According to RPA@r²SCAN, PdCuMg<sub>2</sub> in #123 has a formation energy per atom of -0.41 eV atom⁻¹.